Calculated properties

According to DFT (r2SCAN), a Zn atom (with a share of the trapped electrons; neighbours O at 1.93, 2.03 and 2.15 Å; nearest metal In at 2.60 Å; 1.76 Å from the defect) at an O vacancy (charge 0; the missing O was bonded to 1 In and 2 Zn; nearest metals In at 1.2 Å, Zn at 1.8 Å, Zn at 1.8 Å, In at 3.4 Å and Zn at 3.5 Å) in amorphous InZnO_x (In/Zn = 1/1) (remark: a learned potential made the glass) has a gain of s electrons in the atom's sphere (relative to the same atom without the defect) of 0.06. At the ωB97M-V/C-PCM//B3LYP-D4 level, Si-Si bond cleavage in SiH2(SiH3)-SiH3 (a cluster model of silicon) by OH⁻ in aqueous solution (6 additional explicit water molecules, 1 M etchant, associative mechanism) (remark: this method missed its lab check) shows a Gibbs energy of the product complex relative to the separated reactants (25 °C) of -69.4 kJ/mol. According to hybrid DFT (HSE06), aluminum-site strontium (SrAl) in YAG (YAG) in #230 (substitutional 16a site bonded to 6 O, mean bond length at the site 1.92 Å, atoms exchanged with the pure elemental phases) (remark: not checked against measurements) has a formation energy with Fermi level in mid gap of 3.90 eV, a most stable charge with Fermi level in mid gap of -1 e, a formation energy with Fermi level at valence band top (charge +1) of 5.28 eV and a formation energy with Fermi level at valence band top (charge -1) of 7.05 eV. According to transition-state theory with Eckart tunneling on PW6B95-D3(BJ)//ωB97X-D3(BJ), the gas-phase silylation Ni(CH2CHCH2)Cp + SiHCl3 → Ni(SiCl3)Cp + CH3CHCH2 (remark: not checked against measurements; part of the path wasn't followed, so the barrier may be higher; needs a change of spin, so may be far slower) has a log10 of the rate constant in cm³ molecule⁻¹ s⁻¹ (100 °C, singlet path, high-pressure limit) of -23.3, a log10 of the rate constant in cm³ molecule⁻¹ s⁻¹ (200 °C, singlet path, high-pressure limit) of -21.5, a log10 of the rate constant in cm³ molecule⁻¹ s⁻¹ (300 °C, singlet path, high-pressure limit) of -20.3 and a log10 of the rate constant in cm³ molecule⁻¹ s⁻¹ (400 °C, singlet path, high-pressure limit) of -19.5. At the hybrid DFT (HSE06) level, hafnium-site indium neighboring an interstitial lithium atom (In_{Hf}–Li_{i}) in monoclinic hafnium oxide in #14 (ground-state configuration in each charge state) (remark: the supercell may bias an open shell's anisotropy; not checked against measurements) shows a transition level above the valence band top at a hydrostatic volume change of -1.5% (+1/0) of 0.307 eV, a transition level above the valence band top at a hydrostatic volume change of +1.5% (+1/0) of 0.348 eV, a transition level above the valence band top at -2% biaxial strain in the (001) plane (+1/0) of 0.337 eV, a transition level above the valence band top at +2% biaxial strain in the (001) plane (+1/0) of 0.385 eV, a transition level above the valence band top at -1% strain under uniaxial stress along [100] (+1/0) of 0.321 eV and a transition level above the valence band top at +1% strain under uniaxial stress along [100] (+1/0) of 0.332 eV. At the hybrid DFT (HSE06) level, interstitial H near the interface of HfO2 on GaAs(110) (0.0 Å into the GaAs from interface 2, the lower (110) face of GaAs against HfO2, bonded to 1 H at charge +1, bonded to 1 Hf at charge -1, Fermi level at the VBM of GaAs, against H2 molecules) (remark: one site in one model; not checked against measurements) shows a formation energy (charge -1) of 1.66 eV. According to rev-vdW-DF2, H2O adsorbed on the Mo(110) surface with 2.3 preadsorbed acetylacetonate ligands per nm² (1.75 nm² cell, acac: acetylacetonate) (remark: this method missed its lab check on clean surfaces; the layer has a lower arrangement that the search missed) has an adsorption energy (negative if bound) of -0.81 eV. At the DD-PBE0 level, interstitial F in amorphous Ga-Zn oxide (Ga:Zn = 1:1) (remark: a learned potential made the glass; not checked against measurements; a lower hop is often missed; one hop doesn't show how mobile it is) shows a standard deviation over sites of the lowest single-hop barrier (charge -1, F moves to another place) of 0.48 eV. According to HSE06 on r2SCAN geometries, an In atom (bonded to 6 O; 2.65 Å from the defect) at interstitial H (charge -1; as a hydroxyl; nearest metals In at 2.6 Å, In at 3.0 Å, In at 3.0 Å, In at 3.3 Å and In at 3.3 Å) in amorphous InZnO_x (In/Zn = 5/1) (remark: such values missed their lab check, which had only other elements; a learned potential made the glass; the structure isn't a minimum in HSE06; it may ionize in a larger cell; metals trap two of the electrons, and in HSE06 such forms are almost never as stable as charge +1; includes a lasting rearrangement of the glass) has a quadrupole coupling C_Q of ¹¹⁵In of 89 MHz. At the r2SCAN ΔSCF on r2SCAN+rVV10 geometries level, an O atom (in C5H7NiO2; bonded to C and Ni; one of 2 alike) of the adsorbed product of the step Si-H* + Ni(acac)2 → Si-Ni(acac)* + Hacac on H/Si(100)-(2×1) (1 ML, one H per dimer atom) (areal coverage of 0.85 per square nanometer) (remark: not checked against measurements; the product may have lower forms) shows a core-level O 1s binding-energy shift (relative to O bonded to C and Ni in gaseous Ni(acac)2) of -1.28 eV, an initial-state part of the O 1s shift (relative to O bonded to C and Ni in gaseous Ni(acac)2) of 0.22 eV and a final-state (screening) part of the O 1s shift (relative to O bonded to C and Ni in gaseous Ni(acac)2) of -1.50 eV. According to HSE06 on r2SCAN+rVV10 geometries, monoclinic HfO2, space group P21/c, with Sr on 6.25% and Mo on 6.25% of cation sites (fully relaxed Hf28Sr2Mo2O64 supercell, one special quasi-random structure) (remark: not checked against measurements) has a highest filled level relative to the polar Pca21 phase's (aligned at the anions) of 0.02 eV and a lowest empty level relative to the polar Pca21 phase's (aligned at the anions) of -0.14 eV. At the PBEsol ΔSCF on r2SCAN+rVV10 geometries level, a Si atom (in C3H10NSi; bonded to N and 3 C) of reacted SiMe3(NHSiMe3) (split into C3H9Si (on Si) and C3H10NSi (on Si)) on bare NiSi(010), in the setting Pnma, whose b is the shortest axis (coverage 0.44 per nm²) (remark: its lab check passed, but had no case like this; the thin slab distorts; the surface is metastable, as it has a lower form; other products may be lower) shows a core-level Si 2p3/2 binding energy (from the Fermi level, calibrated to one measured line) of 100.39 eV and a core-level Si 2p3/2 binding-energy shift (relative to the substrate's own line) of 0.62 eV. According to PBE0-D3(BJ)//ωB97X-D3(BJ), the protolytic elimination of HF from Ta(OH)3F2 + H2O to form Ta(OH)4F in the gas phase (remark: the same calculation in ωB97M-V missed its lab check on transition metals' reaction enthalpies) has a reaction enthalpy at 298 K of 37.0 kJ/mol. According to DFT (r2SCAN), an O atom (bonded to 1 In, 1 Ga and 1 Zn; 2.59 Å from the defect) at interstitial H (charge -1; as H on metal; nearest metals In at 1.8 Å, In at 2.1 Å, Zn at 2.2 Å, Zn at 2.4 Å and Zn at 3.2 Å) in amorphous In-Ga-Zn oxide (In:Ga:Zn = 1:1:4) (remark: such values missed their lab check; a learned potential made the glass; usually not the lowest form at this charge) has a quadrupole coupling C_Q of ¹⁷O of 3.86 MHz and a field-gradient asymmetry η of 0.43. According to DLPNO-CCSD(T)/CBS//B3LYP-D4 plus ωB97M-V/SMD solvation, the aqueous oxidation of the Si-H bond of Si(CH3)3-H (a cluster model of hydrogen-rich SiC or SiCO) by H2O2 (one-step oxidation, [etchant] = 1 M, 3 extra explicit H2O) (remark: this method missed its lab check; the change with temperature is unreliable; B3LYP-D4 and ωB97M-V disagree, so the saddle may be misplaced) has a log10 of the Eyring rate per bond in s⁻¹ (80 °C, 1 mol/L of etchant) of -9.3. According to DFT-LDA, wz-ZnO alloyed with S at an anion fraction of 8.33% (Zn48O44S4 periodic cell, no epitaxial constraint, relaxed lattice, free of domain walls) (remark: the same calculation in r2SCAN+rVV10 missed its lab check) has a piezoelectric constant d33 of 11.1 pm/V, a piezoelectric constant d31 of -5.7 pm/V, a piezoelectric constant d15 of -13.4 pm/V and a piezoelectric constant d33,f of a clamped film (along c) of 5.43 pm/V. At the r2SCAN molecular dynamics level, a recoiling Mo atom in MoS2 (2H polytype, bonded to 6 S, 150-atom cell at 0 K, at r2SCAN+rVV10's lattice, kicked along [0.69 0.31 -1 -0.51], 31° from pointing at a bonded neighbour, on a line that passes 1.2 Å from the S atom 2.1 Å ahead, one trajectory after a recoil of 22.6 eV) shows a kinetic energy of the struck atom (at 764.12 fs) of 0.00 eV. According to HSE06 on r2SCAN geometries, a Ga atom (bonded to 5 O; 3.63 Å from the defect) at an O vacancy with one H 3.5 Å away (charge -1; as H on metal; the missing O was bonded to 1 In and 3 Zn; the metals nearest to the vacant site are In at 1.6 Å, In at 1.8 Å, Zn at 2.0 Å, Zn at 3.6 Å and In at 3.9 Å) in a-InGaZnO4 model prepared by cooling at 270 K/ps (remark: such values missed their lab check; a learned potential made the glass; metals trap two of the electrons, and in HSE06 such forms are almost never as stable as charge +1; includes a lasting rearrangement of the glass) has a quadrupole coupling C_Q of ⁷¹Ga of 16.7 MHz. According to hybrid DFT (HSE06), Co on Hf's site in HfZrO4 in Pc (polar orthorhombic phase, Hf and Zr in alternate (001) planes, charge -3, spin 1, about C1 symmetry, nucleus: Co with 3 O at 2.02 to 2.09 Å, part of the defect and with the most spin) (remark: transition-metal guests' couplings missed their lab check; the orbital term is left out, and may be large) has a principal ⁵⁹Co hyperfine value (smallest in size) of -173 MHz, a principal ⁵⁹Co hyperfine value (middle in size) of -246 MHz, a principal ⁵⁹Co hyperfine value (largest in size) of -252 MHz and a core-polarization part of the isotropic ⁵⁹Co hyperfine coupling of -256 MHz. At the DFT (r2SCAN) level, an O monovacancy near the interface of ZnO(11-20) capped with amorphous Al2O3 (5.6 Å deep in ZnO, measured from interface 2, 4-fold coordinated by Zn) (remark: one site in one model; shallow levels aren't counted) shows a stable charge with the Fermi level at the VBM of ZnO of 2 e and a stable charge with the Fermi level at the CBM of ZnO of 0.00 e. According to PBEsol ΔSCF on HSE06 geometries, a Hf atom (bonded to 6 O at 2.01 to 2.72 Å and 1 F at 2.11 Å; bonded to the added F; 0.8 Å into the orthorhombic Hf0.5Zr0.5O2 from the interface) at an O vacancy with added F (charge -1; 0.7 Å into the orthorhombic Hf0.5Zr0.5O2 from the interface) in a stack of amorphous SiO2 with an orthorhombic Hf0.5Zr0.5O2(100) overlayer (remark: atoms' shifts narrowly missed their lab check; one small model of the interface; the alloy is an ordered stand-in; the frozen core made Hf's shifts 21% too large in test molecules) has a core-level Hf 4f binding-energy shift (relative to the mean line inside the orthorhombic Hf0.5Zr0.5O2 without the defect) of -0.10 eV, an initial-state part of the Hf 4f shift (relative to the mean line inside the orthorhombic Hf0.5Zr0.5O2 without the defect) of 0.35 eV and a final-state (screening) part of the Hf 4f shift (relative to the mean line inside the orthorhombic Hf0.5Zr0.5O2 without the defect) of -0.45 eV. According to RPBE on r2SCAN geometries, sodium diffusing by the vacancy mechanism in RhSi (rhodium silicide) in #62 (Si-site species + V_Si pair, cell setting with b < a < c) (remark: not checked against measurements; activation energies built on it missed their lab check) has a migration barrier (along [010]) of 1.17 eV, a upper bound on the migration barrier (in all three dimensions) of 1.96 eV and a top of the highest hop in which the guest moves (above the lowest guest-vacancy pair) of 0.36 eV. At the harmonic transition-state theory on RPBE//rev-vdW-DF2 level, the elementary step CHC(C)CC* → CCCC* + CH* on RuAl(110) with mixed Al/Ru termination shows a log10 of the forward rate constant in s⁻¹ (200 °C) of 9.6, a log10 of the forward rate constant in s⁻¹ (300 °C) of 10.2, a log10 of the forward rate constant in s⁻¹ (400 °C) of 10.7 and a log10 of the backward rate constant in s⁻¹ (300 °C, per site at unit coverages) of 2.1. At the PBEsol ΔSCF on r2SCAN geometries level, Ga on In's site next to a vacancy of In in bixbyite In2O3 in Ia-3 (charge -1, on the In site with 6 O at 2.13 to 2.23 Å, atom: Ga with 5 O at 1.88 to 2.12 Å, part of the defect) (remark: such values missed their lab check, which had only other elements) shows a core-level Ga 2p binding-energy shift (relative to Ga on In's site at charge 0) of -0.34 eV.